Q: What does r2SCAN with spin–orbit coupling give for holes in yttrium carbide (Y4C7) (#14) (remark: The undoped crystal's own electrons and holes change the coefficient by 10 μV/K or more up to 10¹⁹ per cm³ at 900 K, and the second set's often at heavier doping and lower temperature too. Those values hang on the gap, and on giving electrons and holes the same relaxation time. r2SCAN usually makes a gap too narrow. HSE06 gives these bands a gap of 1.19 eV)?
A: The thermopower at 900 K for a doping level of 1e+18 cm⁻³ is 135 uV/K, the thermopower at 900 K for a doping level of 1e+19 cm⁻³ is 461 uV/K, the thermopower at 900 K for a doping level of 1e+20 cm⁻³ is 301 uV/K and the thermopower at 900 K for a doping level of 1e+21 cm⁻³ is 136 uV/K.

Q: What does r2SCAN with spin–orbit coupling give for holes in Ba2OTe (P4/nmm)?
A: The thermopower at 900 K for a doping level of 1e+18 cm⁻³ is 732 uV/K, the thermopower at 900 K for a doping level of 1e+19 cm⁻³ is 534 uV/K, the thermopower at 900 K for a doping level of 1e+20 cm⁻³ is 338 uV/K and the thermopower at 900 K for a doping level of 1e+21 cm⁻³ is 158 uV/K.

Task: estimate the r2SCAN with spin–orbit coupling result for electrons as charge carriers in Sr3(AsO4)2 (#166).
Answer: thermopower at 900 K for a doping level of 1e+18 cm⁻³ -528 uV/K, thermopower at 900 K for a doping level of 1e+19 cm⁻³ -331 uV/K and thermopower at 900 K for a doping level of 1e+20 cm⁻³ -151 uV/K

Q: What does r2SCAN with spin–orbit coupling give for holes in tetragonal LiBO2?
A: The thermopower at 900 K for a doping level of 1e+18 cm⁻³ is 876 uV/K, the thermopower at 900 K for a doping level of 1e+19 cm⁻³ is 677 uV/K, the thermopower at 900 K for a doping level of 1e+20 cm⁻³ is 480 uV/K and the thermopower at 900 K for a doping level of 1e+21 cm⁻³ is 286 uV/K.

Q: What does r2SCAN with spin–orbit coupling give for holes in yttrium scandium oxide (YScO3) (#185)?
A: The thermopower at 900 K for a doping level of 1e+18 cm⁻³ is 817 uV/K, the thermopower at 900 K for a doping level of 1e+19 cm⁻³ is 619 uV/K, the thermopower at 900 K for a doping level of 1e+20 cm⁻³ is 421 uV/K and the thermopower at 900 K for a doping level of 1e+21 cm⁻³ is 227 uV/K.

Task: estimate the r2SCAN with spin–orbit coupling result for electrons as charge carriers in In2AsP (#115) (remark: The undoped crystal's own electrons and holes change the coefficient by 10 μV/K or more up to 10¹⁸ per cm³ at 900 K, and the second set's often at heavier doping and lower temperature too. Those values hang on the gap, and on giving electrons and holes the same relaxation time. r2SCAN usually makes a gap too narrow. HSE06 gives these bands a gap of 0.81 eV).
Answer: thermopower at 900 K for a doping level of 1e+18 cm⁻³ -239 uV/K and thermopower at 900 K for a doping level of 1e+19 cm⁻³ -119 uV/K

Q: What does HSE06 with spin–orbit coupling give for electrons in Nb2PdS5 (C2/m)?
A: The thermopower at 900 K for a doping level of 1e+18 cm⁻³ is -3 uV/K, the thermopower at 900 K for a doping level of 1e+19 cm⁻³ is -3 uV/K, the thermopower at 900 K for a doping level of 1e+20 cm⁻³ is -8 uV/K and the thermopower at 900 K for a doping level of 1e+21 cm⁻³ is -42 uV/K.

Q: What does HSE06 with spin–orbit coupling give for electrons in RbLiS (P4/nmm)?
A: The thermopower at 900 K for a doping level of 1e+18 cm⁻³ is -500 uV/K, the thermopower at 900 K for a doping level of 1e+19 cm⁻³ is -304 uV/K and the thermopower at 900 K for a doping level of 1e+20 cm⁻³ is -131 uV/K.

Task: estimate the r2SCAN with spin–orbit coupling result for holes in calcium rhodium tantalum oxide (Ca2RhTaO6) (#14) (remark: The undoped crystal's own electrons and holes change the coefficient by 10 μV/K or more up to 10¹⁸ per cm³ at 900 K, and the second set's often at heavier doping and lower temperature too. Those values hang on the gap, and on giving electrons and holes the same relaxation time. r2SCAN usually makes a gap too narrow. HSE06 gives these bands a gap of 2.93 eV; The holes are so heavy that they may hop rather than move in bands, which the calculation assumes).
Answer: thermopower at 900 K for a doping level of 1e+18 cm⁻³ 807 uV/K, thermopower at 900 K for a doping level of 1e+19 cm⁻³ 672 uV/K, thermopower at 900 K for a doping level of 1e+20 cm⁻³ 474 uV/K and thermopower at 900 K for a doping level of 1e+21 cm⁻³ 277 uV/K

Task: estimate the r2SCAN with spin–orbit coupling result for holes in pekovite (SrSi2B2O8) (remark: The holes are so heavy that they may hop rather than move in bands, which the calculation assumes).
Answer: thermopower at 900 K for a doping level of 1e+18 cm⁻³ 876 uV/K, thermopower at 900 K for a doping level of 1e+19 cm⁻³ 677 uV/K, thermopower at 900 K for a doping level of 1e+20 cm⁻³ 479 uV/K and thermopower at 900 K for a doping level of 1e+21 cm⁻³ 278 uV/K

Task: estimate the HSE06 with spin–orbit coupling result for holes in cubic BaPtAs.
Answer: thermopower at 900 K for a doping level of 1e+18 cm⁻³ -4 uV/K, thermopower at 900 K for a doping level of 1e+19 cm⁻³ -3 uV/K, thermopower at 900 K for a doping level of 1e+20 cm⁻³ -1 uV/K and thermopower at 900 K for a doping level of 1e+21 cm⁻³ 16 uV/K

Task: estimate the HSE06 with spin–orbit coupling result for electrons as charge carriers in NaBrO2·3H2O (#2).
Answer: thermopower at 900 K for a doping level of 1e+18 cm⁻³ -746 uV/K, thermopower at 900 K for a doping level of 1e+19 cm⁻³ -547 uV/K, thermopower at 900 K for a doping level of 1e+20 cm⁻³ -349 uV/K and thermopower at 900 K for a doping level of 1e+21 cm⁻³ -157 uV/K

Q: What does r2SCAN with spin–orbit coupling give for electrons as charge carriers in calcium copper scandium telluride (CaCuScTe3) (#11) (remark: The undoped crystal's own electrons and holes change the coefficient by 10 μV/K or more up to 10¹⁸ per cm³ at 300 K, up to 10¹⁹ at 600 K and up to 10²⁰ at 900 K, and the second set's often at heavier doping and lower temperature too. Those values hang on the gap, and on giving electrons and holes the same relaxation time. r2SCAN usually makes a gap too narrow. HSE06 gives these bands a gap of 0.70 eV)?
A: The thermopower at 900 K for a doping level of 1e+18 cm⁻³ is -22 uV/K, the thermopower at 900 K for a doping level of 1e+19 cm⁻³ is -89 uV/K, the thermopower at 900 K for a doping level of 1e+20 cm⁻³ is -178 uV/K and the thermopower at 900 K for a doping level of 1e+21 cm⁻³ is -62 uV/K.

Task: estimate the r2SCAN with spin–orbit coupling result for electrons as charge carriers in CuBSe2 (#12) (remark: The undoped crystal's own electrons and holes change the coefficient by 10 μV/K or more up to 10²¹ per cm³ at 300 K, up to 10²¹ at 600 K and up to 10²¹ at 900 K, and the second set's often at heavier doping and lower temperature too. Those values, of which some even have their sign reversed, hang on the overlap, and on giving electrons and holes the same relaxation time. r2SCAN can close a real gap).
Answer: thermopower at 900 K for a doping level of 1e+18 cm⁻³ 13 uV/K, thermopower at 900 K for a doping level of 1e+19 cm⁻³ 13 uV/K, thermopower at 900 K for a doping level of 1e+20 cm⁻³ 11 uV/K and thermopower at 900 K for a doping level of 1e+21 cm⁻³ -11 uV/K

Task: estimate the r2SCAN with spin–orbit coupling result for electrons as charge carriers in C4H5LiO6 (#4) (remark: The electrons are so heavy that they may hop rather than move in bands, which the calculation assumes).
Answer: thermopower at 900 K for a doping level of 1e+18 cm⁻³ -825 uV/K, thermopower at 900 K for a doping level of 1e+19 cm⁻³ -626 uV/K, thermopower at 900 K for a doping level of 1e+20 cm⁻³ -427 uV/K and thermopower at 900 K for a doping level of 1e+21 cm⁻³ -224 uV/K

Task: estimate the HSE06 with spin–orbit coupling result for holes in barium hafnium tin oxide (Ba2HfSnO6) (#225).
Answer: thermopower at 900 K for a doping level of 1e+18 cm⁻³ 847 uV/K, thermopower at 900 K for a doping level of 1e+19 cm⁻³ 649 uV/K, thermopower at 900 K for a doping level of 1e+20 cm⁻³ 450 uV/K and thermopower at 900 K for a doping level of 1e+21 cm⁻³ 254 uV/K